According to HSE06+D3(BJ), Hf3SSe3Te2 [P3m1] has a density of states within about 0.4 eV of the Fermi level of 0.120 states/eV per atom.
According to PBEsol, Ga substituting for B in ZrCo2BSi [I4mm] (1 in 5) has a density of states within about 0.4 eV of the Fermi level of 0.571 states/eV per atom.
At the LDA level, Sn3SiGe [Imma] shows a density of states within about 0.4 eV of the Fermi level of 0.092 states/eV per atom and an energy of mixing from Sn3Si2 and Sn3Ge2 in the Imma structure of 4.939 meV/atom.
At the HSE06 level, a neutral Sn-on-Cu antisite in CuInSn2 [P4/mmm] (32-atom cell) shows a density of states within about 0.4 eV of the Fermi level of 0.393 states/eV per atom.
According to r2SCAN+rVV10, neutral antisite titanium on the palladium sublattice (Ti_Pd) in tetragonal Ti2PdAl8 [P4/mmm] (44-atom host supercell) has a density of states within about 0.4 eV of the Fermi level of 0.473 states/eV per atom.
According to r²SCAN, an yttrium-for-lanthanum substitution (Y_La) in tetragonal LaScZn2 [P4/mmm] (1 in every 8 substituted) has a density of states within about 0.4 eV of the Fermi level of 0.846 states/eV per atom.
At the rVV10 level, trigonal ordered Hf0.8Zr0.2S1.6Te0.4 [P3m1] shows a density of states within about 0.4 eV of the Fermi level of 0.256 states/eV per atom.
At the PBEsol level, Zn substituting for Ga in Sc4Pd2AuGa [R-3m] (1 in 4) shows a density of states within about 0.4 eV of the Fermi level of 0.756 states/eV per atom.
At the r²SCAN level, WTi2SnS8 [C2/m] shows a density of states within about 0.4 eV of the Fermi level of 0.348 states/eV per atom.
At the PBEsol level, a neutral germanium vacancy (V_Ge) in tetragonal YRu2GeP [I4mm] (25-atom host supercell) shows a density of states within about 0.4 eV of the Fermi level of 0.596 states/eV per atom.
According to r²SCAN, a neutral germanium vacancy (V_Ge) (site 2 of 7) in monoclinic Ge7Si4C [Cm] (36-atom host supercell) has a density of states within about 0.4 eV of the Fermi level of 0.128 states/eV per atom.
According to optB88-vdW, hexagonal WSnS2Se2 [P-6m2] has a density of states within about 0.4 eV of the Fermi level of 0.372 states/eV per atom.
At the r²SCAN level, 4H-BaRuO3 [P63/mmc] shows a density of states within about 0.4 eV of the Fermi level of 0.593 states/eV per atom.
At the BEEF-vdW level, tetragonal ordered Pt2Ge0.5Si0.5 [P4/mmm] shows a density of states within about 0.4 eV of the Fermi level of 0.288 states/eV per atom.
At the PBEsol level, a barium-for-strontium substitution (Ba_Sr) in cubic Sr2TiRuO6 [Fm-3m] (1 in every 8 substituted) (remark: doubtful) shows a density of states within about 0.4 eV of the Fermi level of 0.302 states/eV per atom.
According to HSE06+D3(BJ), neutral oxygen in an interstitial position (O_i) in orthorhombic NbMoS2Se2 [Pmm2] (24-atom host supercell) has a density of states within about 0.4 eV of the Fermi level of 0.260 states/eV per atom.
According to SCAN, cubic Co3Ga [Pm-3m] has a density of states within about 0.4 eV of the Fermi level of 1.127 states/eV per atom, a spin polarisation near the Fermi level of -71.80 % and a largest spin moment on one atom of 1.587 μB.
According to HISS, a gold-for-palladium substitution (Au_Pd) (next to 3 Ge and 9 Pd) in trigonal Pd25Ge9 [P-3] (1 in every 25 substituted) has a density of states within about 0.4 eV of the Fermi level of 0.306 states/eV per atom.
According to HSE06, orthorhombic ScPtGe [Pnma] has a density of states within about 0.4 eV of the Fermi level of 0.304 states/eV per atom.
According to TM, monoclinic ordered Hf1.5Zr1.5Fe4In [Cm] has a density of states within about 0.4 eV of the Fermi level of 0.995 states/eV per atom.
At the r²SCAN level, GaAl4Se7 [Pmn21] (remark: doubtful: the average over energy may be far from the value at the Fermi level itself, and can even change the other way) shows a density of states within about 0.4 eV of the Fermi level of 0.229 states/eV per atom.
At the HISS level, orthorhombic Nb2WMo4 [Fmm2] shows a density of states within about 0.4 eV of the Fermi level of 0.418 states/eV per atom.
According to PBEsol+SOC, YNp3Sb4 [Pm-3m] has a density of states within about 0.4 eV of the Fermi level of 2.189 states/eV per atom, a largest spin moment on one atom of 3.343 μB, a largest orbital moment on one atom, in size of 4.028 μB and an energy of mixing from NpSb and YSb in the Fm-3m structure of 1.920 meV/atom.
According to PBEsol, trigonal Ti3S5Te [P3m1] has a density of states within about 0.4 eV of the Fermi level of 0.390 states/eV per atom.
At the GAM level, monoclinic Ca2La2Ru [P2/m] shows a density of states within about 0.4 eV of the Fermi level of 1.115 states/eV per atom.
According to LDA, orthorhombic IrPdCoNiSi2 [Pmm2] has a density of states within about 0.4 eV of the Fermi level of 0.721 states/eV per atom and an energy of mixing from IrPdNi2Si2 and IrPdCo2Si2 in the P4mm structure of 2.467 meV/atom.
According to HSE06, W2C [Pbcn] has a density of states within about 0.4 eV of the Fermi level of 0.381 states/eV per atom.
At the mBEEF level, a neutral Mn vacancy in MnHgSe2 [P63/mmc] (32-atom cell) shows a density of states within about 0.4 eV of the Fermi level of 0.273 states/eV per atom, a spin polarisation near the Fermi level of 15.08 %, a net spin moment of the cell of 18.01 μB and a largest spin moment on one atom of 3.454 μB.
At the r²SCAN level, a germanium-for-nickel substitution (Ge_Ni) in CrB-type nickel monoboride (1 in every 12 substituted) shows a density of states within about 0.4 eV of the Fermi level of 0.400 states/eV per atom.
According to HSE06, Mg substituting for Fe in Fe3Ge [Pm-3m] (1 in 24) has a density of states within about 0.4 eV of the Fermi level of 0.303 states/eV per atom, a spin polarisation near the Fermi level of -34.39 %, a net spin moment of the cell of 65.09 μB and a largest spin moment on one atom of 3.052 μB.
At the AM05 level, orthorhombic Pt4NiAl5 [Cmmm] shows a density of states within about 0.4 eV of the Fermi level of 0.377 states/eV per atom.
At the PBEsol level, Cd substituting for Au in Au [Fm-3m] (1 in 27) (remark: doubtful) shows a density of states within about 0.4 eV of the Fermi level of 0.308 states/eV per atom.